Simulation summary

When a Ga atom (neighbours O at 1.83, 1.86, 1.87 and 1.93 Å; nearest metal Zn at 2.96 Å; 3.72 Å from the defect) at an O vacancy (charge +2; the missing O was bonded to 1 In and 2 Ga; nearest metals Ga at 1.9 Å, Ga at 2.0 Å, In at 2.6 Å, In at 3.0 Å and Zn at 3.5 Å) in reduced-density amorphous InGaZnO4 (ρ = 5.24 g cm⁻³) is calculated with r²SCAN (remark: not checked against measurements; a learned potential made the glass; without the cell's charged background, about 0.2 eV higher per unit of positive charge; with the core hole its sign may differ), the initial-state gallium 1s core-electron binding energy minus its mean value in the film without defects is 0.66 eV and the change in the atom's initial-state Ga 1s binding energy on introducing the defect is 0.78 eV.
We ran r2SCAN+rVV10 on the reaction Ru(PhEt)(Et-chd·H)* + H2 → RuH(PhEt)* + Et-chd·H2 on noncrystalline SiO2 having OH at an areal density of 4.1 per nm², plus the surface species produced by O-H* + Ru(PhEt)(Et-chd) → O-Ru(PhEt)(Et-chd·H)* (surface cell area 1.45 nm²) (remark: not checked against measurements; one patch of a glass that a learned potential made; the precursor's own reaction is doubtful; the slab has a lower form) and found that its energy change of reaction from isolated reactants to adsorbed products is -0.44 eV, its reaction energy from the separated reactants to the separated products is 0.34 eV and its E_des of the gaseous product is 0.78 eV.